Relaxed structures from a DFT study of interstitial O near the interface of SiO2 on 4H-SiC(11-20)

They can include metastable forms and reference structures, such as a clean host or a free molecule. Learned potentials proposed many of the starting structures, and made any amorphous part.

A periodic cell (C80H4O58Si106), relaxed in r2SCAN:
248
Lattice="10.6618 0 0 0 10.0772 0 0.455 0.5969 26.1351" pbc="T T T"
C 8.123 2.136 0.538
Si 2.827 0.166 0.626
C 2.847 2.088 0.589
C 6.434 9.535 0.615
Si 8.13 0.237 0.74
Si 4.589 5.201 0.723
C 4.567 7.09 0.655
Si 6.358 7.638 0.663
Si 1.041 2.644 0.775
Si 6.349 2.74 0.775
C 0.95 4.541 0.787
C 6.353 4.61 0.824
Si 9.94 5.366 0.811
C 10.081 7.232 0.817
C 1.113 9.525 0.782
Si 1.206 7.68 0.915
Si 0.142 0.184 2.24
Si 5.461 0.162 2.164
Si 3.713 2.678 2.189
Si 9.036 2.743 2.15
C 3.7 4.561 2.243
C 7.284 7.12 2.227
C 3.691 9.625 2.201
C 9.027 9.672 2.249
C 5.477 2.049 2.261
C 0.135 2.067 2.267
C 9.041 4.631 2.285
Si 1.928 5.17 2.297
Si 7.263 5.235 2.317
Si 3.739 7.722 2.254
Si 9.06 7.784 2.274
C 2.008 7.038 2.392
C 2.805 2.067 3.741
C 8.143 2.097 3.729
C 6.368 9.625 3.728
Si 2.812 0.175 3.751
Si 8.137 0.206 3.772
Si 1.023 2.688 3.8
Si 6.362 2.691 3.788
C 1.028 4.569 3.824
C 6.36 4.58 3.818
Si 4.589 5.207 3.786
Si 9.921 5.221 3.822
C 4.626 7.107 3.78
C 9.927 7.122 3.812
Si 1.048 7.726 3.836
Si 6.39 7.741 3.77
C 1.039 9.616 3.775
Si 0.14 0.174 5.316
Si 5.47 0.173 5.287
C 0.134 2.064 5.328
C 5.47 2.066 5.317
Si 3.692 2.689 5.294
Si 9.023 2.7 5.3
C 3.695 4.579 5.319
C 9.025 4.585 5.34
Si 1.921 5.208 5.345
Si 7.25 5.214 5.342
C 7.261 7.111 5.316
Si 3.708 7.729 5.311
Si 9.031 7.74 5.334
C 3.696 9.618 5.294
C 9.02 9.631 5.311
C 1.931 7.104 5.357
Si 2.801 0.171 6.837
Si 8.13 0.177 6.847
C 2.798 2.065 6.832
C 8.128 2.07 6.841
C 4.59 7.103 6.843
Si 6.362 7.731 6.846
C 6.354 9.619 6.833
Si 1.02 2.69 6.866
Si 6.351 2.69 6.858
C 1.026 4.577 6.875
C 6.356 4.579 6.868
Si 4.583 5.209 6.856
Si 9.914 5.213 6.87
C 9.919 7.109 6.866
Si 1.033 7.731 6.875
C 1.024 9.619 6.855
C 5.457 2.064 8.393
C 10.786 2.066 8.405
Si 3.68 2.686 8.375
Si 9.012 2.691 8.389
C 3.689 4.574 8.39
C 9.02 4.579 8.397
Si 1.915 5.208 8.407
Si 7.245 5.209 8.399
C 1.919 7.104 8.402
C 7.25 7.104 8.381
Si 3.694 7.726 8.373
Si 9.024 7.731 8.395
C 3.683 9.614 8.375
C 9.012 9.62 8.385
Si 5.459 10.247 8.376
Si 10.789 10.25 8.393
C 2.782 2.057 9.901
C 8.114 2.064 9.926
Si 6.339 2.686 9.939
C 1.024 4.575 9.943
C 6.355 4.574 9.934
Si 4.58 5.202 9.926
Si 9.912 5.208 9.928
C 4.587 7.096 9.894
C 9.917 7.103 9.926
Si 1.026 7.729 9.93
Si 6.36 7.726 9.911
C 1.007 9.62 9.932
C 6.341 9.616 9.916
Si 2.785 10.242 9.913
Si 8.117 10.246 9.921
Si 1.008 2.688 9.951
Si 3.66 2.676 11.434
C 7.271 7.1 11.437
Si 3.693 7.709 11.417
C 3.668 9.6 11.449
C 5.436 2.062 11.481
C 10.764 2.077 11.511
Si 8.994 2.688 11.466
C 3.687 4.558 11.458
C 9.026 4.576 11.459
Si 1.92 5.206 11.477
Si 7.249 5.203 11.464
C 1.918 7.1 11.454
Si 9.04 7.732 11.461
C 8.997 9.619 11.457
Si 5.433 10.248 11.452
Si 10.771 10.256 11.475
C 2.723 2.03 12.91
C 4.638 7.028 12.879
Si 6.371 7.733 12.942
C 8.075 2.043 13
Si 6.32 2.682 13.04
C 1.067 4.614 13.047
C 6.367 4.563 13.016
Si 4.586 5.152 13.001
Si 9.937 5.225 12.975
C 9.935 7.109 13.007
Si 1.053 7.738 13
C 0.983 9.615 13.009
C 6.294 9.624 12.983
Si 2.749 10.229 12.98
Si 8.072 10.223 12.99
Si 1.007 2.719 13.063
Si 3.553 2.586 14.437
Si 3.825 7.673 14.359
Si 8.964 2.723 14.452
C 9.022 4.603 14.483
Si 7.27 5.288 14.495
C 7.24 7.147 14.489
C 2.052 7.195 14.502
Si 8.998 7.697 14.534
C 3.702 9.514 14.462
C 8.97 9.552 14.474
Si 10.683 10.206 14.517
C 5.341 2.03 14.566
C 10.71 2.028 14.592
C 3.709 4.489 14.585
Si 1.976 5.318 14.593
Si 5.429 10.211 14.572
H 8.478 9.929 15.379
H 2.853 2.071 15.629
O 4.704 7.231 15.691
O 0.944 5.053 15.821
O 6.163 9.437 15.825
O 3.039 9.466 15.786
O 5.447 2.682 15.883
O 6.415 4.992 15.855
Si 9.999 5.309 15.92
O 9.673 6.917 15.862
Si 6.231 7.786 15.933
Si 1.773 8.382 15.931
O 0.544 9.439 15.865
O 8.445 2.332 15.978
O 0.333 2.422 16
Si 4.965 4.276 15.99
Si 9.682 2.799 16.952
O 9.594 4.418 17.227
O 1.683 7.528 17.288
O 4.322 4.609 17.422
O 6.773 7.401 17.403
O 9.701 2.059 18.355
O 8.502 8.931 18.584
Si 7.06 8.178 18.797
Si 1.726 7.829 18.871
Si 4.507 4.269 18.983
O 3.311 8.031 19.148
O 0.628 9.033 19.078
O 5.792 9.162 19.059
O 4.115 2.74 19.25
O 6.055 4.426 19.392
Si 9.758 9.195 19.591
O 3.557 10.41 19.66
O 1.349 6.591 19.847
Si 4.365 9.05 19.816
Si 9.249 2.047 19.908
O 3.57 5.208 19.875
O 7.716 2.502 20.085
O 7.102 7.2 20.073
Si 3.317 1.778 20.247
O 1.751 2.15 20.244
O 9.516 0.52 20.348
Si 6.877 3.77 20.627
O 9.505 7.961 20.642
O 10.095 3.061 20.822
Si 2.365 5.746 20.8
O 7.774 4.962 21.231
Si 0.952 3.021 21.34
O 1.538 4.522 21.449
O 4.596 8.656 21.367
Si 7.192 6.443 21.503
O 3.788 1.826 21.788
O 5.881 3.31 21.797
O 10.274 8.392 21.815
O 3.032 6.618 21.995
O 5.687 6.4 22.13
Si 4.419 7.384 22.354
Si 5.067 2.237 22.667
O 8.134 7.077 22.654
O 1.06 2.313 22.803
O 5.978 0.946 22.964
Si 9.074 8.339 22.955
O 8.105 9.61 23.155
Si 7.254 0.68 23.924
O 8.132 2.047 23.944
O 4.405 7.907 23.887
O 4.575 2.89 24.051
O 10.084 3.801 24.067
Si 0.897 3.148 24.176
O 10.093 8.153 24.185
O 2.265 4.031 24.349
O 7.629 4.581 24.441
Si 8.685 3.327 24.761
Si 3.676 3.667 25.128
Si 3.976 8.356 25.37
O 6.513 10.481 25.372
O 4.35 5.099 25.535
Si 7.788 5.806 25.52
O 7.459 7.428 25.463
Si 10.316 8.986 25.521
O 3.89 9.997 25.484
O 0.79 2.456 25.642
O 0.989 9.952 25.561
O 9.182 10.141 25.566
H 6.043 2.893 25.743
O 9.396 5.672 25.71
O 2.491 7.75 25.722
H 1.927 5.537 26.05

A periodic cell (C80H4O58Si106), relaxed in r2SCAN:
248
Lattice="10.6618 0 0 0 10.0772 0 0.455 0.5969 26.1351" pbc="T T T"
C 8.068 2.102 0.539
Si 2.799 0.149 0.61
C 2.811 2.079 0.577
Si 4.56 5.192 0.728
C 4.541 7.077 0.658
Si 6.331 7.62 0.669
C 6.385 9.528 0.704
Si 8.092 0.213 0.769
Si 1.004 2.629 0.766
Si 6.3 2.726 0.784
C 0.921 4.528 0.787
C 6.324 4.592 0.835
Si 9.909 5.345 0.786
C 10.037 7.216 0.751
C 1.077 9.507 0.756
Si 1.166 7.66 0.884
Si 9.004 2.728 2.141
Si 5.438 0.14 2.227
Si 0.117 0.169 2.229
Si 3.684 2.665 2.185
C 3.677 4.55 2.245
C 7.26 7.113 2.231
Si 3.711 7.713 2.25
Si 9.039 7.769 2.247
C 3.663 9.616 2.198
C 5.446 2.029 2.271
C 0.106 2.053 2.261
C 9.016 4.62 2.271
Si 1.903 5.16 2.291
Si 7.24 5.227 2.317
C 9.008 9.654 2.259
C 1.976 7.031 2.369
C 2.783 2.059 3.741
C 8.124 2.088 3.727
Si 2.791 0.167 3.751
Si 8.122 0.195 3.782
Si 1.003 2.68 3.794
Si 6.342 2.683 3.79
C 1.01 4.561 3.82
C 6.343 4.574 3.82
Si 4.571 5.2 3.785
Si 9.905 5.212 3.808
C 4.606 7.1 3.775
C 9.911 7.113 3.79
Si 1.031 7.719 3.823
Si 6.373 7.733 3.777
C 1.021 9.608 3.767
C 6.352 9.614 3.767
Si 0.13 0.169 5.313
Si 5.46 0.169 5.308
C 0.123 2.06 5.327
C 5.458 2.062 5.323
Si 3.679 2.685 5.294
Si 9.012 2.695 5.295
C 3.684 4.575 5.319
C 9.016 4.581 5.332
Si 1.91 5.204 5.338
Si 7.24 5.209 5.34
C 1.92 7.1 5.345
C 7.253 7.104 5.316
Si 3.696 7.726 5.309
Si 9.023 7.735 5.322
C 3.684 9.615 5.295
C 9.013 9.625 5.314
Si 2.797 0.171 6.839
Si 8.127 0.176 6.85
C 2.793 2.065 6.835
C 8.124 2.07 6.84
C 4.586 7.104 6.84
Si 6.36 7.731 6.847
C 6.352 9.619 6.845
Si 1.017 2.69 6.863
Si 6.348 2.691 6.859
C 1.023 4.577 6.871
C 6.353 4.579 6.869
Si 4.579 5.209 6.854
Si 9.912 5.213 6.86
C 9.916 7.109 6.854
Si 1.03 7.731 6.867
C 1.021 9.619 6.852
C 5.46 2.068 8.397
C 10.79 2.071 8.406
Si 3.683 2.691 8.376
Si 9.015 2.696 8.383
C 3.693 4.579 8.389
C 9.025 4.583 8.39
Si 1.919 5.212 8.401
Si 7.25 5.214 8.396
C 1.924 7.108 8.393
C 7.255 7.108 8.38
Si 3.699 7.73 8.373
Si 9.029 7.735 8.387
C 3.688 9.618 8.376
C 9.018 9.623 8.385
Si 5.463 10.251 8.385
Si 10.794 10.254 8.393
C 2.792 2.065 9.905
C 8.124 2.073 9.921
Si 1.019 2.697 9.949
Si 6.349 2.695 9.938
C 1.036 4.583 9.939
C 6.366 4.583 9.933
Si 4.591 5.211 9.924
Si 9.924 5.217 9.917
C 4.599 7.104 9.894
C 9.931 7.112 9.916
Si 1.04 7.737 9.924
Si 6.373 7.735 9.913
C 1.02 9.629 9.932
C 6.353 9.624 9.922
Si 2.797 10.25 9.916
Si 8.13 10.255 9.921
Si 3.675 2.689 11.435
C 9.044 4.589 11.448
C 1.94 7.112 11.446
C 7.292 7.113 11.437
Si 3.715 7.721 11.421
C 5.451 2.075 11.482
C 10.781 2.09 11.511
Si 9.011 2.702 11.455
C 3.706 4.571 11.459
Si 1.94 5.218 11.471
Si 7.267 5.217 11.46
Si 9.061 7.746 11.453
C 3.688 9.611 11.45
C 9.017 9.632 11.454
Si 5.452 10.261 11.458
Si 10.792 10.269 11.477
C 2.746 2.046 12.917
C 4.669 7.044 12.885
Si 6.4 7.75 12.948
C 8.092 2.06 12.981
Si 6.34 2.699 13.037
C 1.093 4.631 13.042
C 6.391 4.581 13.015
Si 4.611 5.168 13.001
Si 9.965 5.247 12.958
C 9.966 7.129 12.993
Si 1.086 7.756 12.993
C 1.011 9.633 13.013
C 6.322 9.641 12.987
Si 2.779 10.244 12.983
Si 8.098 10.241 12.987
Si 1.028 2.735 13.063
Si 3.579 2.605 14.443
Si 8.984 2.75 14.419
Si 3.878 7.691 14.377
C 9.055 4.631 14.461
Si 7.303 5.314 14.487
C 2.097 7.215 14.491
C 7.276 7.174 14.497
Si 9.033 7.722 14.518
C 3.743 9.533 14.462
C 9.002 9.576 14.471
Si 10.716 10.222 14.529
C 10.726 2.046 14.591
C 5.368 2.05 14.568
C 3.739 4.51 14.59
Si 2.008 5.339 14.587
Si 5.466 10.232 14.579
H 8.505 9.946 15.376
H 2.876 2.096 15.636
O 4.769 7.269 15.719
O 0.974 5.075 15.814
O 9.723 6.954 15.842
O 3.071 9.495 15.78
O 6.208 9.474 15.839
O 8.425 2.382 15.93
O 5.478 2.705 15.882
O 6.457 5.016 15.851
Si 10.031 5.345 15.894
Si 1.821 8.394 15.921
O 0.578 9.44 15.875
O 0.316 2.466 15.996
Si 5.008 4.3 15.989
Si 6.304 7.825 15.972
Si 9.644 2.864 16.914
O 9.587 4.481 17.198
O 1.83 7.494 17.25
O 4.408 4.638 17.439
O 6.929 7.483 17.433
O 9.581 2.145 18.308
Si 1.923 7.722 18.838
O 8.716 8.854 18.816
Si 7.255 8.128 18.901
Si 4.63 4.202 18.971
O 3.5 7.966 19.127
O 0.824 8.885 19.111
O 4.053 2.725 19.178
O 5.985 9.104 19.199
O 6.203 4.172 19.324
O 3.71 10.368 19.641
Si 10.027 9.19 19.733
O 1.549 6.445 19.765
Si 4.506 9.005 19.847
Si 9.376 2.072 19.896
O 3.853 5.201 19.955
O 7.311 7.071 20.124
O 9.971 0.632 20.225
Si 3.321 1.724 20.184
O 1.743 2.025 20.188
O 7.827 2.31 20.277
O 10.198 3.176 20.734
Si 6.94 3.603 20.654
Si 2.549 5.662 20.784
O 10.015 8.251 21.091
Si 1.031 2.97 21.292
O 7.789 4.814 21.28
O 1.76 4.405 21.399
O 4.646 8.634 21.413
Si 7.239 6.301 21.55
O 3.707 1.848 21.745
O 8.902 9.05 21.677
O 5.855 3.222 21.765
O 3.08 6.589 22.004
O 5.715 6.348 22.118
Si 4.466 7.348 22.375
Si 4.95 2.259 22.661
O 1.052 2.293 22.776
O 8.154 6.86 22.773
O 5.743 0.937 23.086
Si 8.656 8.341 23.122
O 7.511 9.322 23.648
O 4.432 7.855 23.91
O 7.989 1.942 23.959
O 4.481 3 23.998
O 9.983 3.668 24.023
O 10.001 8.302 24.016
Si 6.965 0.683 24.093
Si 0.832 3.106 24.158
O 2.164 4.044 24.361
O 7.57 4.511 24.458
Si 8.597 3.229 24.753
Si 3.593 3.703 25.126
Si 3.949 8.323 25.37
Si 10.276 8.992 25.446
O 4.28 5.123 25.545
Si 7.767 5.745 25.523
O 7.459 7.373 25.498
O 0.962 9.939 25.523
O 3.837 9.961 25.466
O 6.332 0.607 25.595
O 0.743 2.438 25.638
O 9.143 10.139 25.589
O 9.382 5.611 25.675
O 2.46 7.718 25.7
H 5.957 2.972 25.75
H 1.897 5.528 26.051

A periodic cell (C80H4O58Si106), relaxed in r2SCAN:
248
Lattice="10.6618 0 0 0 10.0772 0 0.455 0.5969 26.1351" pbc="T T T"
C 8.069 2.102 0.539
Si 2.8 0.149 0.61
C 2.812 2.079 0.575
Si 4.561 5.192 0.728
C 4.542 7.077 0.658
Si 6.331 7.62 0.669
C 6.386 9.528 0.704
Si 8.092 0.214 0.768
Si 1.005 2.629 0.765
Si 6.301 2.726 0.784
C 0.922 4.528 0.786
C 6.325 4.592 0.835
Si 9.91 5.345 0.785
C 10.037 7.216 0.751
C 1.078 9.507 0.755
Si 1.166 7.66 0.883
Si 9.005 2.728 2.141
Si 5.439 0.14 2.227
Si 0.118 0.169 2.228
Si 3.685 2.665 2.185
C 3.677 4.55 2.245
C 7.261 7.114 2.23
Si 3.711 7.713 2.25
Si 9.039 7.769 2.247
C 3.663 9.616 2.198
C 5.446 2.029 2.271
C 0.107 2.053 2.261
C 9.016 4.62 2.271
Si 1.904 5.16 2.29
Si 7.24 5.228 2.317
C 9.009 9.654 2.259
C 1.976 7.031 2.369
C 2.784 2.059 3.741
C 8.125 2.088 3.727
Si 2.791 0.168 3.75
Si 8.123 0.195 3.782
Si 1.003 2.68 3.794
Si 6.343 2.683 3.79
C 1.011 4.561 3.819
C 6.343 4.574 3.82
Si 4.572 5.2 3.785
Si 9.905 5.212 3.807
C 4.606 7.1 3.775
C 9.912 7.113 3.79
Si 1.032 7.719 3.823
Si 6.374 7.733 3.777
C 1.021 9.608 3.767
C 6.352 9.615 3.767
Si 0.131 0.17 5.313
Si 5.46 0.17 5.308
C 0.124 2.06 5.327
C 5.458 2.063 5.323
Si 3.679 2.685 5.293
Si 9.013 2.696 5.295
C 3.684 4.575 5.319
C 9.016 4.582 5.332
Si 1.911 5.205 5.338
Si 7.241 5.209 5.34
C 1.921 7.1 5.345
C 7.253 7.104 5.316
Si 3.697 7.727 5.308
Si 9.023 7.735 5.322
C 3.684 9.616 5.295
C 9.013 9.626 5.314
Si 2.798 0.171 6.839
Si 8.128 0.177 6.85
C 2.794 2.066 6.835
C 8.125 2.07 6.84
C 4.587 7.104 6.84
Si 6.361 7.731 6.847
C 6.352 9.619 6.846
Si 1.017 2.69 6.862
Si 6.348 2.691 6.859
C 1.024 4.578 6.871
C 6.354 4.579 6.869
Si 4.58 5.209 6.854
Si 9.912 5.213 6.86
C 9.917 7.109 6.854
Si 1.031 7.731 6.867
C 1.021 9.619 6.852
C 5.461 2.069 8.397
C 10.79 2.071 8.405
Si 3.683 2.691 8.376
Si 9.016 2.696 8.384
C 3.694 4.579 8.389
C 9.025 4.584 8.39
Si 1.92 5.212 8.401
Si 7.25 5.214 8.396
C 1.925 7.108 8.393
C 7.256 7.109 8.38
Si 3.7 7.73 8.373
Si 9.029 7.735 8.387
C 3.688 9.619 8.376
C 9.018 9.624 8.385
Si 5.464 10.251 8.385
Si 10.794 10.255 8.393
C 2.792 2.065 9.905
C 8.125 2.073 9.921
Si 1.019 2.697 9.949
Si 6.349 2.695 9.939
C 1.036 4.584 9.94
C 6.366 4.583 9.934
Si 4.591 5.211 9.924
Si 9.924 5.217 9.918
C 4.599 7.104 9.894
C 9.931 7.112 9.916
Si 1.04 7.738 9.925
Si 6.373 7.735 9.913
C 1.02 9.629 9.932
C 6.353 9.625 9.922
Si 2.797 10.25 9.916
Si 8.13 10.255 9.921
Si 3.676 2.689 11.435
C 9.044 4.589 11.449
C 1.94 7.113 11.447
C 7.292 7.114 11.438
Si 3.715 7.722 11.421
C 5.451 2.076 11.482
C 10.781 2.09 11.511
Si 9.011 2.702 11.455
C 3.706 4.571 11.459
Si 1.94 5.218 11.472
Si 7.267 5.217 11.461
Si 9.061 7.746 11.453
C 3.688 9.612 11.45
C 9.018 9.632 11.455
Si 5.453 10.261 11.458
Si 10.792 10.269 11.477
C 2.746 2.046 12.916
C 4.669 7.044 12.886
Si 6.4 7.751 12.949
C 8.092 2.06 12.982
Si 6.34 2.7 13.037
C 1.093 4.631 13.043
C 6.391 4.581 13.016
Si 4.611 5.169 13.001
Si 9.964 5.247 12.959
C 9.966 7.129 12.994
Si 1.086 7.757 12.994
C 1.011 9.633 13.013
C 6.322 9.641 12.988
Si 2.779 10.245 12.983
Si 8.098 10.242 12.987
Si 1.028 2.735 13.062
Si 3.579 2.606 14.442
Si 8.984 2.75 14.42
Si 3.878 7.691 14.378
C 9.054 4.631 14.462
Si 7.303 5.315 14.489
C 2.097 7.215 14.492
C 7.276 7.175 14.498
Si 9.033 7.723 14.519
C 3.742 9.533 14.462
C 9.002 9.576 14.471
Si 10.716 10.223 14.528
C 10.727 2.047 14.589
C 5.368 2.051 14.568
C 3.739 4.51 14.59
Si 2.008 5.339 14.587
Si 5.465 10.233 14.579
H 8.505 9.946 15.376
H 2.877 2.096 15.636
O 4.769 7.27 15.72
O 0.974 5.077 15.815
O 9.722 6.954 15.843
O 3.071 9.496 15.781
O 6.208 9.475 15.84
O 8.429 2.381 15.932
O 5.478 2.705 15.882
O 6.455 5.017 15.853
Si 10.031 5.346 15.895
Si 1.82 8.396 15.921
O 0.578 9.441 15.875
O 0.321 2.468 15.992
Si 5.006 4.301 15.989
Si 6.303 7.826 15.973
Si 9.651 2.864 16.914
O 9.59 4.48 17.2
O 1.828 7.497 17.251
O 4.403 4.636 17.438
O 6.928 7.485 17.434
O 9.602 2.142 18.307
Si 1.919 7.724 18.84
O 8.712 8.859 18.818
Si 7.252 8.131 18.902
Si 4.627 4.203 18.971
O 3.496 7.965 19.131
O 0.82 8.888 19.111
O 4.066 2.72 19.181
O 5.98 9.105 19.198
O 6.2 4.187 19.324
O 3.701 10.367 19.645
Si 10.023 9.193 19.735
O 1.541 6.448 19.767
Si 4.502 9.006 19.849
Si 9.378 2.074 19.893
O 3.841 5.196 19.953
O 7.309 7.074 20.125
O 9.967 0.634 20.232
Si 3.322 1.726 20.185
O 1.745 2.037 20.185
O 7.827 2.318 20.258
Si 6.94 3.607 20.647
O 10.196 3.178 20.736
Si 2.541 5.664 20.786
O 10.011 8.252 21.092
Si 1.029 2.975 21.294
O 7.789 4.815 21.28
O 1.751 4.413 21.407
O 4.647 8.636 21.414
Si 7.237 6.302 21.55
O 3.705 1.849 21.747
O 8.898 9.049 21.679
O 5.856 3.217 21.757
O 3.078 6.592 22.002
O 5.712 6.346 22.116
Si 4.465 7.348 22.375
Si 4.951 2.26 22.659
O 1.052 2.292 22.775
O 8.15 6.86 22.775
O 5.743 0.938 23.086
Si 8.654 8.341 23.124
O 7.509 9.321 23.651
O 4.433 7.853 23.91
O 7.99 1.942 23.959
O 4.486 3.006 23.995
O 9.985 3.668 24.023
O 9.999 8.302 24.016
Si 6.964 0.684 24.094
Si 0.833 3.105 24.157
O 2.166 4.043 24.36
O 7.571 4.51 24.458
Si 8.597 3.229 24.753
Si 3.596 3.703 25.125
Si 3.95 8.322 25.37
Si 10.277 8.992 25.445
O 4.281 5.124 25.545
Si 7.768 5.745 25.523
O 7.46 7.373 25.498
O 0.963 9.938 25.522
O 3.837 9.96 25.465
O 6.331 0.609 25.596
O 0.745 2.437 25.638
O 9.145 10.139 25.59
O 9.383 5.611 25.675
O 2.461 7.718 25.7
H 5.958 2.973 25.75
H 1.898 5.528 26.051

A periodic cell (C80H4O58Si106), relaxed in r2SCAN:
248
Lattice="10.6618 0 0 0 10.0772 0 0.455 0.5969 26.1351" pbc="T T T"
C 8.092 2.122 0.534
Si 2.794 0.162 0.61
C 2.816 2.089 0.584
C 6.404 9.534 0.646
Si 8.105 0.225 0.735
Si 4.563 5.203 0.726
C 4.543 7.091 0.656
Si 6.334 7.64 0.689
Si 1.011 2.642 0.766
Si 6.319 2.737 0.777
C 0.923 4.539 0.782
C 6.327 4.61 0.825
Si 9.91 5.359 0.792
C 10.042 7.226 0.768
C 1.074 9.518 0.751
Si 1.167 7.675 0.893
Si 9.013 2.739 2.143
Si 0.119 0.18 2.225
Si 5.437 0.163 2.179
Si 3.689 2.679 2.187
C 3.677 4.563 2.243
C 7.263 7.119 2.239
Si 3.712 7.724 2.249
C 3.664 9.628 2.192
C 9.007 9.667 2.242
C 5.453 2.05 2.266
C 0.112 2.064 2.261
C 9.019 4.629 2.274
Si 1.904 5.172 2.29
Si 7.242 5.235 2.317
Si 9.039 7.78 2.253
C 1.978 7.042 2.375
Si 2.794 0.178 3.748
C 2.788 2.07 3.742
C 8.128 2.098 3.726
C 6.351 9.627 3.736
Si 8.122 0.206 3.769
Si 1.007 2.69 3.795
Si 6.345 2.693 3.79
C 1.012 4.571 3.82
C 6.344 4.583 3.82
Si 4.572 5.21 3.785
Si 9.906 5.222 3.811
C 4.607 7.11 3.775
C 9.912 7.124 3.795
Si 1.032 7.729 3.827
Si 6.373 7.743 3.777
C 1.022 9.618 3.764
Si 0.131 0.178 5.311
Si 5.461 0.178 5.293
C 0.126 2.069 5.327
C 5.46 2.071 5.322
Si 3.682 2.694 5.295
Si 9.014 2.704 5.297
C 3.685 4.584 5.32
C 9.016 4.59 5.335
Si 1.911 5.213 5.34
Si 7.24 5.218 5.341
C 1.921 7.109 5.348
C 7.252 7.115 5.318
Si 3.697 7.734 5.31
Si 9.022 7.744 5.325
C 3.686 9.623 5.292
C 9.011 9.635 5.306
Si 2.799 0.178 6.838
Si 8.128 0.183 6.847
C 2.795 2.072 6.836
C 8.126 2.077 6.842
C 4.586 7.111 6.842
Si 6.36 7.738 6.85
C 6.352 9.626 6.837
Si 1.018 2.696 6.865
Si 6.349 2.697 6.86
C 1.023 4.584 6.873
C 6.354 4.586 6.871
Si 4.579 5.216 6.856
Si 9.911 5.22 6.865
C 9.915 7.116 6.858
Si 1.03 7.737 6.87
C 1.021 9.626 6.851
C 5.461 2.074 8.399
C 10.791 2.076 8.408
Si 3.684 2.696 8.379
Si 9.016 2.701 8.389
C 3.693 4.584 8.393
C 9.024 4.588 8.396
Si 1.918 5.217 8.405
Si 7.249 5.219 8.401
C 1.923 7.113 8.397
C 7.254 7.114 8.384
Si 3.699 7.735 8.376
Si 9.028 7.74 8.392
C 3.688 9.623 8.376
C 9.017 9.629 8.384
Si 5.464 10.256 8.382
Si 10.794 10.259 8.393
C 2.792 2.068 9.907
C 8.125 2.076 9.928
Si 6.349 2.698 9.943
C 1.034 4.587 9.944
C 6.365 4.586 9.94
Si 4.59 5.214 9.929
Si 9.922 5.22 9.926
C 4.598 7.108 9.899
C 9.928 7.115 9.923
Si 1.038 7.74 9.929
Si 6.372 7.738 9.919
C 1.019 9.632 9.932
C 6.352 9.628 9.922
Si 2.797 10.253 9.916
Si 8.129 10.258 9.922
Si 1.018 2.7 9.953
Si 3.675 2.691 11.44
C 7.29 7.115 11.447
Si 3.713 7.723 11.427
C 5.452 2.077 11.488
C 10.78 2.091 11.515
Si 9.01 2.703 11.465
C 3.704 4.573 11.465
C 9.042 4.59 11.46
Si 1.937 5.22 11.478
Si 7.265 5.218 11.471
C 1.938 7.114 11.451
Si 9.059 7.746 11.463
C 3.687 9.613 11.45
C 9.016 9.633 11.457
Si 5.452 10.262 11.46
Si 10.79 10.27 11.477
C 2.745 2.047 12.919
C 4.667 7.044 12.895
C 8.092 2.059 12.996
Si 6.339 2.7 13.046
C 6.389 4.582 13.027
Si 4.608 5.169 13.009
Si 9.959 5.243 12.975
C 9.963 7.126 13.006
Si 1.084 7.755 12.998
Si 6.398 7.75 12.961
C 1.01 9.631 13.01
C 6.318 9.641 12.992
Si 2.778 10.245 12.982
Si 8.095 10.239 12.991
Si 1.027 2.735 13.066
C 1.089 4.632 13.051
Si 3.576 2.606 14.447
Si 8.983 2.743 14.442
Si 3.878 7.691 14.388
C 9.046 4.623 14.484
Si 7.295 5.313 14.508
C 2.095 7.216 14.495
C 7.271 7.173 14.516
Si 9.031 7.714 14.536
C 3.742 9.535 14.461
C 8.997 9.57 14.472
Si 10.708 10.224 14.517
C 10.728 2.044 14.591
C 5.365 2.051 14.575
C 3.735 4.51 14.595
Si 2.003 5.339 14.597
Si 5.464 10.233 14.586
H 8.505 9.949 15.375
H 2.875 2.096 15.64
O 4.766 7.278 15.736
O 0.972 5.068 15.824
O 3.061 9.509 15.773
O 6.207 9.478 15.849
O 5.476 2.705 15.889
O 6.442 5.019 15.872
Si 10.028 5.325 15.922
O 9.713 6.935 15.861
Si 1.81 8.411 15.909
O 0.566 9.45 15.864
O 0.34 2.439 16.001
O 8.449 2.354 15.961
Si 4.993 4.298 16.003
Si 6.303 7.83 15.997
Si 9.681 2.816 16.942
O 9.611 4.434 17.225
O 1.793 7.533 17.245
O 4.361 4.629 17.439
O 6.932 7.498 17.464
O 9.658 2.058 18.331
Si 1.884 7.857 18.815
Si 4.54 4.294 19.003
Si 7.231 8.09 18.965
O 8.769 8.656 18.986
O 0.84 9.109 19.015
O 3.467 8.072 19.095
O 6.005 9.145 19.207
O 3.976 2.83 19.295
O 6.107 4.318 19.38
O 1.453 6.579 19.717
O 3.78 10.447 19.661
Si 4.516 9.048 19.845
Si 10.077 9.207 19.8
Si 9.282 2.059 19.899
O 3.726 5.336 19.904
O 1.701 1.984 20.243
O 7.741 2.426 20.157
O 7.088 7.06 20.198
Si 3.298 1.75 20.255
O 9.644 0.571 20.373
O 10.126 3.135 20.746
Si 6.866 3.679 20.661
Si 2.41 5.755 20.739
O 10.589 8.403 21.149
Si 0.971 2.988 21.283
O 1.649 4.454 21.306
O 7.703 4.86 21.372
O 4.622 8.61 21.398
Si 7.028 6.303 21.633
O 9.34 7.815 21.563
O 3.677 1.812 21.823
O 5.801 3.211 21.755
O 2.9 6.669 21.99
O 5.474 6.223 22.102
Si 4.33 7.341 22.362
Si 4.97 2.211 22.683
O 1.026 2.342 22.776
O 5.848 0.915 23.021
O 7.721 6.969 22.954
Si 8.76 8.208 23.042
O 7.932 9.567 23.204
O 8.043 2.024 23.944
O 4.375 7.869 23.892
Si 7.137 0.676 23.96
O 4.526 2.925 24.048
O 10.021 3.764 24.052
O 10.014 8.197 24.058
Si 0.851 3.151 24.16
O 2.212 4.049 24.344
O 7.576 4.553 24.46
Si 8.628 3.297 24.759
Si 3.624 3.688 25.129
Si 3.948 8.345 25.367
Si 10.273 8.974 25.448
O 6.443 10.493 25.425
O 4.307 5.113 25.54
Si 7.758 5.799 25.516
O 7.466 7.436 25.509
O 0.949 9.941 25.522
O 3.853 9.985 25.469
O 0.761 2.457 25.628
O 9.136 10.124 25.552
O 9.37 5.655 25.686
O 2.462 7.737 25.71
H 6 2.898 25.752
H 1.901 5.537 26.046
